First-principles data

At the HSE06 on r2SCAN geometries level, a Zn atom (bonded to 4 O; 3.56 Å from the defect) at an O vacancy (charge +2; the missing O was bonded to 1 In, 1 Ga and 1 Zn; nearest metals In at 2.6 Å, Zn at 2.7 Å, Zn at 2.8 Å, Ga at 2.9 Å and In at 3.1 Å) in amorphous InGaZnO4 (cooled at 270 K/ps) (remark: such values missed their lab check; a learned potential made the glass; includes a lasting rearrangement of the glass) shows a ⁶⁷Zn C_Q of -20.5 MHz.
At the HSE06 on r2SCAN geometries level, a Zn atom (bonded to 4 O at 1.91 to 2.03 Å) (the 3rd highest in coupling of 3 such) in indium zinc oxide (amorphous, 1 In per 1 Zn) (pristine, quenched model 1) (remark: such values missed their lab check; a learned potential made the glass) shows a ⁶⁷Zn C_Q of -18.9 MHz.
According to LAK on r2SCAN geometries, a Zn atom (bonded to 4 O; 3.43 Å from the defect) at an O vacancy (charge +2; the missing O was bonded to 2 In and 2 Zn; nearest metals Zn at 2.4 Å, In at 2.4 Å, In at 2.4 Å, Zn at 2.9 Å and Zn at 3.4 Å) in amorphous 1:1:4 indium-gallium-zinc oxide (remark: such values missed their lab check; a learned potential made the glass) has a ⁶⁷Zn C_Q of 6.9 MHz.
According to r2SCAN, a Zn atom (neighbours O at 1.95, 2.00 and 2.03 Å; H at 1.69 Å; nearest metal In at 2.85 Å; 1.69 Å from the defect) at interstitial H (charge -1; as H on metal; nearest metals Zn at 1.7 Å, In at 1.9 Å, Ga at 2.9 Å, Zn at 3.4 Å and Zn at 3.5 Å) in amorphous 1:1:2 indium-gallium-zinc oxide (remark: such values missed their lab check; a learned potential made the glass; usually not the lowest form at this charge) has a ⁶⁷Zn C_Q of 21.4 MHz and an asymmetry η<sub>Q</sub> of the quadrupole coupling tensor of 0.50.
According to r2SCAN, a Zn atom (bonded to 5 O; 3.57 Å from the defect) at an O vacancy holding one H (charge +1; as H on metal; the missing O was bonded to 4 Zn; nearest metals Zn at 1.7 Å, Zn at 2.1 Å, Zn at 2.7 Å, Zn at 2.7 Å and Ga at 3.2 Å) in gallium zinc oxide (amorphous, 1 Ga per 5 Zn) (remark: such values missed their lab check; a learned potential made the glass) has a ⁶⁷Zn C_Q of -18.2 MHz and an asymmetry η<sub>Q</sub> of the quadrupole coupling tensor of 0.65.
According to HSE06 on r2SCAN geometries, a Zn atom (bonded to 4 O; to 5 O without the defect; 3.99 Å from the defect) at interstitial H (charge -1; as a hydroxyl; nearest metals Ga at 2.3 Å, Zn at 2.4 Å, Zn at 2.7 Å, Zn at 2.8 Å and In at 3.0 Å) in amorphous 1:3:6 indium-gallium-zinc oxide (remark: such values missed their lab check; a learned potential made the glass; metals trap two of the electrons, and in HSE06 such forms are almost never as stable as charge +1) has a ⁶⁷Zn C_Q of -18.7 MHz.
At the HSE06 on r2SCAN geometries level, a Zn atom (bonded to 4 O; 2.31 Å from the defect) at interstitial H (charge -1; as a hydroxyl; nearest metals Zn at 2.3 Å, Zn at 2.4 Å, In at 2.7 Å, Zn at 2.7 Å and Zn at 2.8 Å) in indium zinc oxide (amorphous, 1 In per 3 Zn) (remark: such values missed their lab check; a learned potential made the glass; it may ionize in a larger cell; metals trap two of the electrons, and in HSE06 such forms are almost never as stable as charge +1) shows a ⁶⁷Zn C_Q of -15.2 MHz.
At the HSE06 on r2SCAN geometries level, a Zn atom (bonded to 5 O at 1.95 to 2.28 Å) in amorphous In-Ga-Zn oxide (In:Ga:Zn = 2:3:1) (defect-free, quenched sample 1) (remark: such values missed their lab check; a learned potential made the glass; the sign means little, as η is near 1) shows a ⁶⁷Zn C_Q of 17.8 MHz.
According to HSE06 on r2SCAN geometries, a Zn atom (bonded to 4 O; 2.99 Å from the defect) at interstitial H (charge -1; as a hydroxyl; nearest metals Ga at 2.4 Å, Zn at 2.5 Å, Zn at 2.5 Å, Zn at 2.6 Å and Zn at 3.0 Å) in gallium zinc oxide (amorphous, 1 Ga per 2 Zn) (remark: such values missed their lab check; a learned potential made the glass; it may ionize in a larger cell; metals trap two of the electrons, and in HSE06 such forms are almost never as stable as charge +1) has a ⁶⁷Zn C_Q of -17.8 MHz.